Relaxed structures from a DFT study of interstitial Mo in Mg3CdTe4 (P-43m)

They can include metastable forms and reference structures, such as a clean host or a free molecule. Learned potentials proposed many of the starting structures, and made any amorphous part.

A periodic cell (Cd6Mg18MoTe24, charge +4, atomic moments summing to 1.7 μB), relaxed in r2SCAN+rVV10 with forces of up to 0.27 eV/Å left:
49
Lattice="6.4584 -6.4584 6.4584 6.4584 -6.4584 -6.4584 6.4584 12.9167 0" pbc="T T T"
Te 8.14 -4.764 -4.798
Te 11.237 -1.682 -4.796
Te 11.268 4.824 -4.744
Mg 9.671 -6.697 -3.237
Mg 6.183 -3.262 -3.231
Mo 9.691 -3.226 -3.25
Mg 9.703 0.243 -3.235
Mg 12.916 3.232 -3.211
Mg 9.635 6.457 -3.22
Te 11.249 -4.771 -1.726
Te 8.125 -1.685 -1.729
Te 4.845 1.586 -1.719
Te 11.278 -11.222 -1.616
Te 14.606 -1.582 -1.597
Te 11.324 1.649 -1.602
Te 8.101 4.764 -1.621
Te 14.514 4.811 -1.602
Te 11.234 8.035 -1.592
Te 8.128 11.244 -1.622
Mg 3.234 3.233 -0.255
Cd 6.799 6.784 -0.299
Mg 16.177 -3.178 0.021
Cd 12.962 0.031 0.006
Mg 16.058 3.176 0.004
Mg 9.777 3.283 0.003
Cd 12.883 6.425 0.01
Mg 9.659 9.632 0.017
Mg 9.688 -3.225 0.191
Cd 13.194 -6.76 0.31
Cd 6.183 0.298 0.308
Te 11.176 -8.082 1.6
Te 8.062 -4.854 1.617
Te 14.517 -4.744 1.612
Te 4.853 -1.713 1.61
Te 11.315 -1.599 1.616
Te 8.2 1.625 1.602
Te 14.529 1.628 1.676
Te 11.301 4.838 1.674
Te 8.107 8.096 1.717
Mg 9.607 -6.464 3.224
Mg 6.479 -3.286 3.224
Mg 12.891 -3.172 3.228
Mg 9.766 0.005 3.226
Mg 12.909 3.227 3.226
Mg 6.731 3.261 3.224
Mg 9.74 6.464 3.24
Te 8.068 -1.589 4.74
Te 11.251 1.662 4.848
Cd 12.584 6.126 6.151

A periodic cell (Cd6Mg18MoTe24, charge +2, atomic moments summing to 1.7 μB), relaxed in r2SCAN+rVV10:
49
Lattice="6.4584 -6.4584 6.4584 6.4584 -6.4584 -6.4584 6.4584 12.9167 0" pbc="T T T"
Te 8.256 -4.862 -4.825
Te 8.082 1.613 -4.823
Te 11.368 4.875 -4.776
Mg 6.459 -3.261 -3.267
Mg 9.718 -0.044 -3.289
Mg 6.48 3.232 -3.201
Mg 12.873 3.163 -3.193
Mg 9.741 6.488 -3.194
Mg 9.458 -6.617 -3.036
Mg 13.116 -3.04 -3.028
Te 11.309 -4.854 -1.849
Te 8.205 -1.762 -1.726
Te 8.134 4.81 -1.666
Te 11.339 -11.218 -1.616
Te 4.867 -4.79 -1.581
Te 11.233 1.552 -1.605
Te 14.681 -1.527 -1.465
Te 4.841 1.611 -1.508
Te 14.44 4.695 -1.476
Cd 6.614 -0.195 -0.199
Mg 3.16 3.319 -0.097
Cd 6.539 6.439 -0.051
Cd 12.924 -6.446 -0.037
Mg 9.735 -3.313 -0.016
Mg 9.625 3.193 -0.012
Mg 9.657 9.716 -0.001
Mg 16.226 -3.227 0.103
Cd 12.903 0.025 0.096
Mg 16.171 3.189 0.09
Cd 12.834 6.417 0.098
Te 11.312 -8.046 1.64
Te 8.092 -4.832 1.63
Te 11.257 -1.685 1.646
Te 4.776 -1.437 1.646
Mo 4.847 1.604 1.6
Te 7.887 1.621 1.646
Te 4.918 4.65 1.633
Te 14.553 1.629 1.714
Te 11.194 4.753 1.683
Te 8.097 8.084 1.655
Mg 6.456 -3.186 3.186
Mg 9.668 -0.001 3.207
Mg 9.664 -6.469 3.256
Mg 12.867 3.188 3.263
Mg 9.735 6.505 3.264
Te 8.06 -1.599 4.774
Te 14.545 4.796 4.794
Te 11.242 1.58 4.868
Cd 6.5 -6.48 6.399

A periodic cell (Cd6Mg18MoTe24, charge +2, atomic moments summing to 3.4 μB), relaxed in r2SCAN+rVV10:
49
Lattice="6.4584 -6.4584 6.4584 6.4584 -6.4584 -6.4584 6.4584 12.9167 0" pbc="T T T"
Te 7.992 -4.798 -4.83
Te 8.091 1.547 -4.803
Te 11.298 4.838 -4.772
Mg 9.732 -0.118 -3.278
Mg 6.301 -3.209 -3.249
Mg 6.517 3.162 -3.15
Mg 12.878 3.162 -3.226
Mg 9.709 6.469 -3.183
Mg 9.361 -6.546 -3.111
Te 11.291 -4.844 -1.865
Te 8.132 -1.761 -1.726
Te 11.312 1.48 -1.661
Te 11.274 -11.174 -1.643
Te 4.799 -4.791 -1.555
Te 8.182 4.741 -1.632
Te 14.702 -1.6 -1.514
Te 14.401 4.744 -1.511
Te 4.815 1.625 -1.402
Cd 6.787 -0.086 -0.056
Mg 2.961 3.346 -0.089
Cd 12.892 -6.452 -0.029
Mg 9.726 -3.268 -0.037
Cd 19.27 0.003 -0.042
Mg 9.837 3.196 -0.046
Cd 6.599 6.382 -0.025
Mg 9.607 9.738 -0.009
Mg 16.209 -3.289 0.099
Cd 12.965 -0.029 0.069
Mg 16.113 3.231 0.066
Cd 12.863 6.491 0.104
Te 11.212 -7.979 1.636
Te 8.1 -4.763 1.649
Te 11.358 -1.77 1.632
Te 4.747 -1.401 1.613
Mo 4.815 1.59 1.597
Te 8.262 1.616 1.65
Te 4.909 4.576 1.6
Te 14.555 1.62 1.7
Te 11.283 4.793 1.694
Te 8.11 8.073 1.66
Mg 6.408 -3.15 3.174
Mg 9.864 -0.052 3.217
Mg 9.618 -6.419 3.309
Mg 12.902 3.186 3.283
Mg 6.773 3.287 3.328
Mg 9.741 6.486 3.254
Te 8.031 -1.521 4.702
Te 14.488 4.854 4.837
Te 11.33 1.555 4.92

A periodic cell (Cd6Mg18MoTe24, atomic moments summing to 3.2 μB), relaxed in r2SCAN+rVV10:
49
Lattice="6.4584 -6.4584 6.4584 6.4584 -6.4584 -6.4584 6.4584 12.9167 0" pbc="T T T"
Te 11.33 -1.537 -4.819
Te 8.081 1.624 -4.777
Te 11.193 4.822 -4.817
Te 8.339 -4.571 -4.576
Mg 12.877 3.268 -3.266
Mg 6.362 -3.219 -3.203
Mg 12.88 -3.203 -3.232
Mg 9.69 0.007 -3.192
Mg 9.635 6.448 -3.219
Mg 9.744 -6.453 -3.122
Te 11.344 -4.816 -1.572
Te 8.063 -1.641 -1.637
Te 14.532 -1.642 -1.642
Te 4.793 1.619 -1.611
Te 17.714 1.578 -1.612
Te 11.289 1.652 -1.627
Te 8.044 4.821 -1.626
Te 14.573 4.778 -1.645
Te 11.337 7.982 -1.626
Cd 13.006 -6.469 -0.02
Mg 3.32 -3.318 -0.014
Mg 9.666 -3.237 -0.01
Mg 16.091 -3.231 0.023
Mo 2.745 -0.056 0.034
Cd 6.511 0.008 0.008
Cd 12.926 0.003 -0.01
Mg 9.672 3.238 -0.021
Mg 16.136 3.177 0.001
Mg 3.279 3.351 0.015
Cd 12.97 6.38 0.013
Cd 6.489 6.532 -0.007
Cd 6.492 12.848 0.032
Te 11.334 -8.106 1.538
Te 8.083 -4.832 1.631
Te 4.841 -1.629 1.645
Te 11.255 -1.622 1.612
Te 14.507 1.63 1.648
Te 8.076 1.673 1.64
Te 11.235 4.841 1.626
Te 8.103 8.142 1.635
Mg 9.754 -6.472 3.115
Mg 12.886 -3.202 3.203
Mg 9.685 0.028 3.198
Mg 12.814 3.211 3.199
Mg 9.649 6.472 3.234
Mg 6.446 -3.315 3.293
Te 14.816 4.554 4.547
Te 8.116 -1.644 4.767
Te 11.238 1.645 4.842

A periodic cell (Cd6Mg18MoTe24, charge -2, atomic moments summing to 1.7 μB), relaxed in r2SCAN+rVV10 with forces of up to 0.11 eV/Å left:
49
Lattice="6.4584 -6.4584 6.4584 6.4584 -6.4584 -6.4584 6.4584 12.9167 0" pbc="T T T"
Te 8.111 1.683 -4.761
Te 11.388 4.993 -4.834
Te 8.194 -5.106 -4.711
Te 11.261 -1.597 -4.712
Mg 6.501 -3.431 -3.418
Mg 12.83 3.275 -3.267
Mg 9.684 0.056 -3.157
Mg 9.732 6.343 -3.158
Mg 9.686 -6.466 -2.836
Te 8.135 -1.801 -1.789
Te 4.802 -4.792 -1.595
Te 14.56 -1.679 -1.551
Te 11.268 1.673 -1.551
Te 11.368 -4.733 -1.481
Te 14.462 4.723 -1.476
Te 8.093 4.811 -1.546
Cd 5.445 -1.199 -1.391
Te 5.192 1.894 -1.195
Te 7.727 11.016 -1.192
Mo 3.23 0 -0.42
Cd 13.01 -6.447 0.025
Cd 12.915 -0.003 0.015
Cd 12.822 6.443 0.028
Mg 3.258 -3.178 0.149
Mg 9.675 -3.177 0.063
Mg 3.188 3.155 0.143
Mg 16.153 3.164 0.067
Cd 6.456 6.451 0.08
Mg 16.26 -3.134 0.158
Mg 9.566 3.126 0.158
Te 11.303 -8.094 1.599
Te 8.069 -4.826 1.606
Te 7.984 1.459 1.631
Te 11.244 -1.568 1.7
Te 4.711 -1.368 1.737
Te 14.582 1.559 1.707
Te 11.26 4.77 1.695
Te 8.102 8.043 1.754
Mg 6.422 -3.022 3.037
Mg 6.538 3.18 3.19
Mg 12.867 -3.196 3.265
Mg 9.644 0.109 3.3
Mg 12.96 3.193 3.269
Mg 9.688 6.395 3.305
Mg 9.688 -6.462 3.364
Te 4.779 -4.65 4.656
Te 8.115 -1.668 4.862
Te 11.279 1.642 4.916
Cd 7.461 -5.275 5.074

A periodic cell (Cd6Mg18MoTe24, charge -4), relaxed in r2SCAN+rVV10:
49
Lattice="6.4584 -6.4584 6.4584 6.4584 -6.4584 -6.4584 6.4584 12.9167 0" pbc="T T T"
Te 11.482 4.967 -4.921
Te 8.163 1.722 -4.834
Te 8.146 -4.539 -4.499
Mg 12.986 3.337 -3.267
Mg 9.876 6.583 -3.288
Mg 9.777 0.083 -3.25
Mg 6.544 3.359 -3.243
Mg 9.622 -6.357 -3.12
Mg 6.382 -3.069 -3.076
Te 14.609 -1.721 -1.78
Te 4.762 2.08 -1.718
Te 8.185 4.973 -1.709
Te 8.349 -1.648 -1.634
Te 11.307 1.739 -1.637
Te 8.06 -8.043 -1.502
Te 11.323 -4.765 -1.512
Te 4.76 -4.664 -1.471
Te 17.902 1.438 -1.405
Cd 5.949 -0.66 -0.669
Cd 12.891 -0.156 -0.214
Mg 3.192 -2.431 -0.131
Cd 1.033 -0.252 -0.131
Mg 9.812 -9.68 -0.011
Mg 16.281 -3.113 0.004
Mg 9.482 3.174 -0.007
Cd 6.607 6.643 -0.001
Cd 12.851 -6.483 0.137
Cd 6.422 -6.356 0.087
Mg 9.652 -3.327 0.179
Mg 3.238 3.28 0.172
Mo 3.677 0.309 0.319
Te 14.566 1.433 1.387
Te 7.899 1.441 1.456
Te 11.076 4.831 1.532
Te 11.267 -1.569 1.631
Te 4.972 4.958 1.641
Te 8.238 8.292 1.595
Te 11.153 -7.968 1.809
Te 8.146 -4.955 1.847
Te 4.8 -1.671 2.132
Mg 12.546 2.808 2.76
Mg 6.467 3.103 3.126
Mg 9.454 -0.055 3.201
Mg 9.742 6.612 3.271
Mg 6.481 -3.372 3.417
Mg 9.55 -6.616 4.057
Te 14.241 4.148 4.238
Te 11.127 1.501 4.789
Te 8.031 -1.644 4.984

A periodic cell (Cd6Mg18MoTe24, charge +6), relaxed in r2SCAN+rVV10 with forces of up to 0.32 eV/Å left:
49
Lattice="6.4584 -6.4584 6.4584 6.4584 -6.4584 -6.4584 6.4584 12.9167 0" pbc="T T T"
Te 8.176 -4.742 -4.779
Te 11.194 -1.722 -4.776
Te 11.248 4.824 -4.727
Mg 9.661 -6.837 -3.273
Mg 6.059 -3.28 -3.261
Mo 9.687 -3.229 -3.277
Mg 9.729 0.394 -3.29
Mg 12.913 3.232 -3.242
Mg 9.617 6.447 -3.217
Te 11.19 -4.719 -1.786
Te 8.19 -1.718 -1.806
Te 4.869 1.557 -1.742
Te 11.289 -11.219 -1.59
Te 1.668 -1.663 -1.584
Te 14.607 -1.556 -1.572
Te 11.349 1.657 -1.579
Te 8.096 4.756 -1.601
Te 14.488 4.8 -1.583
Te 11.229 8.017 -1.573
Mg 3.231 3.225 -0.38
Cd 6.86 6.826 -0.319
Mg 16.182 -3.172 0.026
Cd 12.995 0.066 0.03
Mg 16.05 3.156 0.008
Mg 9.788 3.305 0.008
Cd 12.844 6.391 0.023
Mg 9.648 9.627 0.028
Cd 13.23 -6.805 0.331
Mg 9.681 -3.215 0.301
Cd 6.157 0.335 0.336
Te 11.157 -8.053 1.575
Te 8.043 -4.888 1.603
Te 14.463 -4.721 1.577
Te 4.904 -1.738 1.583
Te 11.333 -1.565 1.612
Te 8.222 1.6 1.58
Te 14.531 1.65 1.71
Te 11.302 4.82 1.71
Te 8.122 8.096 1.738
Mg 9.579 -6.479 3.238
Mg 6.481 -3.322 3.233
Mg 12.887 -3.145 3.24
Mg 9.789 0.022 3.243
Mg 6.856 3.283 3.197
Mg 9.758 6.476 3.247
Mg 12.906 3.226 3.267
Te 8.046 -1.57 4.709
Te 11.25 1.649 4.889
Cd 12.536 6.085 6.142

A periodic cell (Cd6Mg18MoTe24, charge -3, atomic moments summing to 0.9 μB), relaxed in r2SCAN+rVV10:
49
Lattice="6.4584 -6.4584 6.4584 6.4584 -6.4584 -6.4584 6.4584 12.9167 0" pbc="T T T"
Te 11.218 -1.661 -4.776
Te 8.121 1.693 -4.78
Te 11.363 4.967 -4.819
Te 8.146 -5.139 -4.635
Mg 6.495 -3.415 -3.381
Mg 12.855 3.264 -3.282
Mg 9.68 0.021 -3.2
Mg 9.74 6.355 -3.146
Mg 9.682 -6.464 -2.802
Te 8.131 -1.777 -1.761
Te 14.568 -1.662 -1.587
Te 11.261 1.657 -1.59
Te 8.09 4.83 -1.552
Te 11.239 8.13 -1.579
Te 11.382 -4.726 -1.462
Te 14.447 4.713 -1.455
Cd 5.428 -1.188 -1.323
Te 5.315 1.844 -1.23
Te 7.598 11.057 -1.217
Mo 3.224 -0.001 -0.345
Cd 13.016 -6.468 0.034
Mg 3.263 -2.97 0.036
Cd 12.918 0.001 -0.01
Mg 3.187 2.948 0.028
Cd 12.814 6.459 0.036
Mg 9.667 -3.18 0.061
Mg 16.265 -3.143 0.122
Mg 9.562 3.13 0.124
Mg 16.166 3.17 0.067
Cd 6.459 6.452 0.115
Te 11.291 -8.086 1.618
Te 8.076 -4.829 1.618
Te 8.008 1.481 1.647
Te 11.247 -1.558 1.68
Te 14.589 1.549 1.69
Te 11.249 4.761 1.678
Te 8.149 8.105 1.69
Te 4.755 -1.329 1.815
Mg 6.427 -3.034 3.07
Mg 6.515 3.19 3.177
Mg 12.863 -3.186 3.259
Mg 9.639 0.093 3.309
Mg 12.966 3.182 3.261
Mg 9.693 6.429 3.266
Mg 9.686 -6.454 3.432
Te 4.782 -4.669 4.682
Te 8.136 -1.676 4.878
Te 11.287 1.616 4.906
Cd 7.472 -5.283 5.143

A periodic cell (Cd6Mg18MoTe24, charge -1, atomic moments summing to 0.9 μB), relaxed in r2SCAN+rVV10 with forces of up to 0.13 eV/Å left:
49
Lattice="6.4584 -6.4584 6.4584 6.4584 -6.4584 -6.4584 6.4584 12.9167 0" pbc="T T T"
Te 11.42 5.002 -4.851
Te 8.115 1.679 -4.757
Te 8.235 -5.105 -4.733
Te 11.272 -1.597 -4.704
Mg 6.498 -3.447 -3.434
Mg 12.817 3.273 -3.257
Mg 9.737 6.318 -3.165
Mg 9.678 0.052 -3.147
Mg 9.687 -6.465 -2.8
Te 8.124 -1.831 -1.795
Te 4.818 -4.801 -1.601
Te 11.368 -4.73 -1.477
Te 14.565 -1.671 -1.546
Te 11.265 1.664 -1.548
Te 14.462 4.721 -1.474
Te 8.09 4.793 -1.533
Cd 5.446 -1.252 -1.361
Te 5.101 1.853 -1.274
Te 7.815 11.053 -1.264
Mo 3.228 0 -0.408
Cd 12.996 -6.439 0.045
Cd 12.915 -0.004 0.02
Cd 12.831 6.432 0.042
Mg 9.68 -3.181 0.08
Mg 3.198 3.233 0.135
Mg 16.147 3.167 0.081
Cd 6.458 6.45 0.078
Mg 9.708 9.665 0.145
Mg 16.257 -3.121 0.168
Mg 9.573 3.111 0.167
Te 11.295 -8.09 1.632
Te 8.07 -4.836 1.636
Te 7.954 1.45 1.612
Te 11.233 -1.556 1.71
Te 4.675 -1.363 1.716
Te 14.593 1.547 1.715
Te 11.256 4.775 1.701
Te 8.092 8.042 1.762
Mg 6.426 -3.006 3.019
Mg 12.892 -3.169 3.235
Mg 6.553 3.182 3.201
Mg 12.939 3.168 3.239
Mg 9.641 0.138 3.295
Mg 9.694 6.4 3.316
Mg 9.684 -6.464 3.357
Te 4.788 -4.614 4.646
Te 8.097 -1.653 4.856
Te 11.289 1.658 4.931
Cd 7.455 -5.227 5.104

A periodic cell (Cd6Mg18MoTe24, charge -1, atomic moments summing to 2.5 μB), relaxed in r2SCAN+rVV10 with forces of up to 0.12 eV/Å left:
49
Lattice="6.4584 -6.4584 6.4584 6.4584 -6.4584 -6.4584 6.4584 12.9167 0" pbc="T T T"
Te 11.479 5.033 -4.922
Te 8.166 1.675 -4.764
Te 8.232 -5.009 -4.655
Te 11.315 -1.64 -4.745
Mg 6.503 -3.379 -3.301
Mg 12.815 3.316 -3.257
Mg 9.735 0.026 -3.178
Mg 6.568 3.359 -3.245
Mg 9.798 6.352 -3.211
Mg 9.683 -6.461 -2.795
Te 11.165 -11.104 -1.743
Te 8.208 -1.796 -1.724
Te 4.824 -4.81 -1.573
Te 14.562 -1.685 -1.575
Te 11.272 1.676 -1.573
Te 4.869 1.882 -1.646
Te 8.043 11.029 -1.648
Te 11.37 -4.744 -1.46
Te 14.462 4.736 -1.454
Te 8.162 4.838 -1.538
Cd 5.623 -1.056 -1.13
Mo 3.226 0.001 -0.306
Cd 12.917 -0.006 -0.018
Cd 6.457 6.45 0.043
Cd 13.005 -6.439 0.069
Mg 3.237 -3.228 0.12
Mg 3.206 3.212 0.124
Cd 12.824 6.431 0.071
Mg 9.708 -3.215 0.15
Mg 16.274 -3.102 0.153
Mg 9.556 3.086 0.155
Mg 16.124 3.204 0.153
Te 7.89 1.41 1.535
Te 11.339 -8.089 1.675
Te 8.03 -4.833 1.676
Te 11.276 -1.549 1.715
Te 14.556 1.537 1.717
Te 11.204 4.776 1.694
Te 8.049 8.091 1.713
Te 4.661 -1.465 1.797
Mg 6.419 -3.068 3.146
Mg 9.58 0.1 3.245
Mg 6.559 3.137 3.197
Mg 12.806 3.094 3.21
Mg 9.686 -6.461 3.292
Mg 9.638 6.43 3.28
Te 8.093 -1.652 4.883
Te 11.217 1.611 4.919
Cd 7.281 -5.414 5.326

A periodic cell (Cd6Mg18MoTe24, charge +1, atomic moments summing to 3.9 μB), relaxed in r2SCAN+rVV10:
49
Lattice="6.4584 -6.4584 6.4584 6.4584 -6.4584 -6.4584 6.4584 12.9167 0" pbc="T T T"
Te 11.299 -1.625 -4.813
Te 8.103 1.63 -4.823
Te 11.296 4.823 -4.82
Te 8.066 -4.75 -4.75
Mg 9.688 -6.454 -3.162
Mg 12.921 -3.222 -3.222
Mg 9.703 0.011 -3.231
Mg 12.91 3.219 -3.224
Mg 9.685 6.445 -3.235
Mg 6.36 -3.145 -3.141
Te 4.848 1.672 -1.669
Te 11.291 -4.814 -1.629
Te 8.106 -1.629 -1.635
Te 14.555 -1.643 -1.629
Te 11.284 1.631 -1.629
Te 17.741 1.619 -1.62
Te 8.101 4.825 -1.625
Te 14.553 4.805 -1.634
Te 11.281 8.06 -1.625
Cd 12.923 -6.439 0.001
Mg 9.697 -3.23 0.002
Mg 16.147 -3.22 0.005
Mo 3.149 -0.01 -0.01
Cd 6.524 0.003 0.007
Cd 12.92 -0.009 -0.017
Cd 19.356 -0.016 0.002
Mg 9.685 3.216 -0.008
Mg 16.139 3.22 0.006
Mg 3.236 3.3 0.012
Cd 12.926 6.425 -0.005
Cd 6.473 6.455 0.004
Mg 9.676 9.611 0.004
Te 11.279 -8.082 1.612
Te 8.082 -4.823 1.612
Te 11.269 -1.621 1.628
Te 8.092 1.642 1.647
Te 14.557 1.613 1.626
Te 11.262 4.83 1.62
Te 4.847 -1.673 1.669
Te 8.087 8.082 1.654
Mg 12.807 3.122 3.133
Mg 9.674 -6.456 3.169
Mg 12.98 -3.153 3.156
Mg 9.686 0.002 3.233
Mg 9.682 6.445 3.24
Mg 6.517 -3.301 3.299
Te 14.519 4.734 4.741
Te 8.087 -1.623 4.826
Te 11.268 1.616 4.85

A periodic cell (Cd6Mg18MoTe24, charge +3, atomic moments summing to 2.6 μB), relaxed in r2SCAN+rVV10:
49
Lattice="6.4584 -6.4584 6.4584 6.4584 -6.4584 -6.4584 6.4584 12.9167 0" pbc="T T T"
Te 8.316 -4.855 -4.863
Te 8.076 1.621 -4.81
Te 11.379 4.884 -4.762
Mg 6.454 -3.273 -3.274
Mg 9.722 -0.037 -3.296
Mg 6.481 3.239 -3.182
Mg 12.865 3.153 -3.19
Mg 9.746 6.494 -3.192
Mg 9.448 -6.657 -3.005
Mg 13.146 -3.029 -3.004
Te 11.302 -4.85 -1.857
Te 8.232 -1.792 -1.76
Te 8.138 4.814 -1.67
Te 11.344 -11.208 -1.599
Te 4.885 -4.798 -1.576
Te 11.235 1.533 -1.603
Te 14.69 -1.513 -1.452
Te 14.425 4.674 -1.461
Te 4.828 1.623 -1.416
Cd 6.665 -0.254 -0.212
Mg 3.057 3.438 -0.176
Cd 6.571 6.462 -0.073
Cd 12.925 -6.445 0.006
Mg 9.72 -3.3 0.01
Mg 9.659 3.222 -0.041
Mg 9.63 9.676 -0.027
Mg 16.228 -3.21 0.12
Cd 12.913 0.033 0.108
Mg 16.161 3.184 0.105
Cd 12.83 6.404 0.11
Te 8.103 -4.847 1.637
Te 4.765 -1.427 1.62
Mo 4.855 1.598 1.606
Te 7.874 1.633 1.617
Te 4.911 4.604 1.597
Te 11.31 -8.045 1.651
Te 11.264 -1.693 1.65
Te 14.552 1.629 1.727
Te 11.191 4.747 1.697
Te 8.096 8.076 1.67
Mg 6.443 -3.219 3.166
Mg 9.705 0.02 3.191
Mg 9.662 -6.479 3.276
Mg 12.863 3.181 3.269
Mg 9.747 6.508 3.274
Te 7.987 -1.52 4.691
Te 14.546 4.786 4.792
Te 11.234 1.584 4.888
Cd 12.942 6.404 6.377

A periodic cell (Cd6Mg18MoTe24, charge +5, atomic moments summing to 1 μB), relaxed in r2SCAN+rVV10 with forces of up to 0.27 eV/Å left:
49
Lattice="6.4584 -6.4584 6.4584 6.4584 -6.4584 -6.4584 6.4584 12.9167 0" pbc="T T T"
Te 8.155 -4.748 -4.776
Te 11.223 -1.704 -4.773
Te 11.267 4.829 -4.74
Mo 9.692 -3.228 -3.265
Mg 9.666 -6.763 -3.238
Mg 6.12 -3.267 -3.24
Mg 9.712 0.314 -3.242
Mg 12.917 3.232 -3.234
Mg 9.631 6.456 -3.223
Te 11.23 -4.732 -1.753
Te 8.152 -1.717 -1.764
Te 4.857 1.576 -1.727
Te 11.279 -11.223 -1.61
Te 14.616 -1.576 -1.585
Te 11.348 1.653 -1.59
Te 8.104 4.765 -1.618
Te 14.493 4.805 -1.59
Te 11.224 8.028 -1.579
Te 8.125 11.243 -1.616
Mg 3.232 3.233 -0.313
Cd 6.83 6.814 -0.328
Mg 16.19 -3.177 0.024
Cd 12.99 0.04 0.013
Mg 16.055 3.164 0.003
Mg 9.783 3.295 0
Cd 12.855 6.412 0.018
Mg 9.645 9.631 0.02
Cd 13.21 -6.791 0.339
Mg 9.687 -3.224 0.254
Cd 6.165 0.329 0.336
Te 11.156 -8.07 1.591
Te 8.042 -4.865 1.614
Te 14.499 -4.74 1.601
Te 4.866 -1.717 1.599
Te 11.333 -1.585 1.613
Te 8.222 1.611 1.587
Te 14.531 1.635 1.686
Te 11.295 4.831 1.688
Te 8.109 8.092 1.718
Mg 9.592 -6.467 3.231
Mg 6.471 -3.296 3.23
Mg 12.897 -3.161 3.234
Mg 9.776 0.007 3.233
Mg 12.908 3.227 3.232
Mg 6.799 3.265 3.214
Mg 9.742 6.468 3.24
Te 8.052 -1.579 4.734
Te 11.251 1.66 4.853
Cd 12.555 6.095 6.125

A periodic cell (Cd6Mg18MoTe24, charge +2, atomic moments summing to 3.4 μB), relaxed in r2SCAN+rVV10:
49
Lattice="6.4584 -6.4584 6.4584 6.4584 -6.4584 -6.4584 6.4584 12.9167 0" pbc="T T T"
Te 8.09 -4.901 -4.907
Te 8.148 1.611 -4.793
Te 11.248 4.883 -4.763
Mg 9.683 -6.453 -3.277
Mg 6.671 -3.28 -3.276
Mg 9.837 0.009 -3.303
Mg 9.604 6.535 -3.254
Mg 12.901 -3.255 -3.196
Mg 6.516 3.174 -3.22
Mg 12.849 3.281 -3.134
Te 8.287 -1.671 -1.699
Te 4.83 1.407 -1.66
Te 11.191 -11.165 -1.638
Te 8.087 -8.015 -1.619
Te 11.333 -4.949 -1.626
Te 4.731 -4.578 -1.637
Te 14.524 -1.661 -1.601
Mo 4.67 -1.582 -1.607
Te 11.273 1.626 -1.574
Te 8.104 4.832 -1.633
Cd 6.395 6.41 -0.052
Cd 6.408 -6.368 -0.049
Mg 9.855 -3.241 -0.016
Mg 16.143 -3.197 0.041
Cd 6.819 0.015 -0.001
Cd 12.898 -0.038 0.027
Cd 19.211 0.047 -0.026
Mg 3.218 3.149 -0.048
Mg 9.709 3.273 0.011
Cd 12.996 -6.475 0.077
Mg 16.074 3.283 0.08
Mg 9.333 9.583 0.135
Te 4.764 -1.607 1.382
Te 7.989 -4.639 1.504
Te 14.474 1.674 1.632
Te 4.829 4.712 1.571
Te 11.252 4.949 1.611
Te 11.309 -1.67 1.723
Te 8.17 1.671 1.702
Te 7.897 8.006 1.754
Te 11.257 -8.048 1.857
Mg 9.378 -6.298 3.089
Mg 6.362 -3.169 3.181
Mg 12.807 3.246 3.172
Mg 9.7 -0.028 3.299
Mg 9.629 6.469 3.291
Te 8.047 -1.691 4.827
Te 11.258 1.67 4.848
Te 14.445 4.867 4.81

A periodic cell (Cd6Mg18MoTe24, charge -1, atomic moments summing to 2.5 μB), relaxed in r2SCAN+rVV10:
49
Lattice="6.4584 -6.4584 6.4584 6.4584 -6.4584 -6.4584 6.4584 12.9167 0" pbc="T T T"
Cd 12.974 6.34 -6.35
Te 8.211 -4.942 -4.825
Te 8.221 1.63 -4.841
Te 11.267 4.691 -4.825
Te 11.217 -2.083 -4.7
Mg 10.316 0.272 -3.442
Mg 6.65 -3.238 -3.257
Mg 12.709 2.716 -3.339
Mg 9.733 -6.652 -3.226
Mg 6.639 3.256 -3.17
Mg 9.684 6.32 -3.169
Mg 12.924 -3.494 -3.122
Te 4.951 -4.877 -1.766
Te 8.336 -1.546 -1.828
Te 4.934 1.538 -1.751
Te 14.476 4.615 -1.771
Te 1.682 -1.652 -1.669
Te 14.348 -1.486 -1.688
Te 11.288 -5.045 -1.531
Te 7.843 5.105 -1.495
Te 11.009 1.905 -1.299
Mg 3.396 -3.242 -0.172
Cd 6.592 -0.131 -0.151
Cd 6.581 -6.519 -0.139
Mg 9.719 -3.226 -0.101
Mg 16.033 -3.121 -0.105
Mg 3.277 3.043 -0.134
Mg 16.147 3.199 -0.062
Cd 13.021 -6.552 0.106
Cd 12.729 0.17 0.055
Cd 5.806 7.145 0.068
Mg 9.359 3.569 0.225
Te 11.33 -8.208 1.634
Te 8.144 -4.852 1.552
Te 4.943 -1.693 1.554
Te 11.351 -1.744 1.622
Te 8.051 1.526 1.622
Te 14.637 1.561 1.621
Te 11.387 4.907 1.61
Te 8.53 8.248 1.77
Mo 6.76 6.204 2.358
Mg 9.739 -6.497 3.14
Mg 9.673 -0.134 3.12
Mg 13.025 3.255 3.098
Mg 6.49 -3.328 3.199
Mg 9.855 6.422 3.305
Te 10.998 1.921 4.435
Te 8.134 -1.717 4.818
Te 4.955 -4.887 4.931
